1. Sc3Fe5Co in No. 164, (10-11) slab: r2SCAN surface energy 2.25 J/m²
2. NiZnP in P4/nmm, (101) surface, no spin: r2SCAN surface energy 0.92 J/m²
3. MgCu2Si2 in No. 139, (101) slab: r2SCAN surface energy 1.05 J/m²
4. MgO in P63/mmc, (20-21) surface: r2SCAN (remark: may be polar) surface energy 1.92 J/m² [measured: MgO (Fm-3m): mean surface energy 1 J/m² (298 K)]
5. MnIn2I4 in No. 121, (001) slab: r²SCAN+U+rVV10 surface energy 0.16 J/m²
6. AgHg2BS4 in No. 121, (110) slab: r2SCAN surface energy 0.28 J/m²
7. Be8PbGe7P16 in No. 81, (100) slab: r2SCAN surface energy 1.04 J/m²
8. Au4HgSb12 in No. 204, (211) slab: r2SCAN surface energy 0.43 J/m²